Simulation summary

With v2-sregTM, we obtain for Ti3In (space group I4/mmm) (uniaxially strained by +2% along [001], zero transverse strain) a density of states within about 0.2 eV of the Fermi level of 0.920 states/eV per atom and a mean Fermi velocity of 2.440 10⁵ m/s. Calculations on Sr2MgS3 (space group P-3m1) with HSE06 yield a lowest optical phonon at the zone centre (negative if imaginary) of 89.44 cm⁻¹. Calculations on BaSO3 (space group P21/m) with HSE06 yield a computed smallest direct gap of 5.921 eV. Calculations on BaMnGe (space group P4/nmm) with PBEsol (remark: doubtful: it relaxed to a cell whose proportions differ from the given one's by over 8%) yield a computed band gap of 0.0 eV. With LDA, we obtain for In3GaSbPAs2 (space group Cm) (remark: doubtful: it includes the strain energy of another functional's geometry) a formation energy of -0.2 eV/atom. With r2SCAN, we obtain for Ti4Al3 (space group P6/mmm) (+3% shear strain between [1-100] and [0001]) a lowest optical phonon at the zone centre (negative if imaginary) of 165.6 cm⁻¹. Calculations on HfZr3S8 (space group Pm) with LDA yield a computed band gap of 0.7 eV. With rVV10, we obtain for BaPbI (space group R-3m) (under uniaxial strain of +3% in the [11-20] direction) an energy relative to the unstrained cell of 2.279 meV/atom and a uniaxial stress, positive in tension of 0.548 GPa. Calculations on RhF3 (space group R-3c) with r2SCAN+D3(BJ)-ATM yield a formation energy of -1.8 eV/atom. Experiment gives it a formation enthalpy of -143.6 kcal/mol (298 K). Calculations on Ni4ZnAs3 (space group P-6m2) with r2SCAN yield a formation energy of -0.2 eV/atom. Calculations on Sr2AlNbO6 (space group I4/m) (-1.2% uniaxial strain along [110]) with DSH+SOC yield a computed band gap of 5.8 eV. Calculations on BaTa2O6 (space group C2/m) with r2SCAN yield an electron effective mass of 1.11 m_e. Calculations on CuGaSe2 (space group P-4m2) with BEEF-vdW yield a lowest optical phonon at the zone centre (negative if imaginary) of 68.40 cm⁻¹. Calculations on AgLi4NBr2 (space group R-3m) with HSE06 yield a computed band gap of 1.5 eV. Calculations on CaPdGa2Si (space group I4mm) with r2SCAN yield a formation energy of -0.6 eV/atom. With SevenNet-l3i5 (machine-learned potential), we obtain for YCuOS (space group R-3m) a formation energy of -2.0 eV/atom.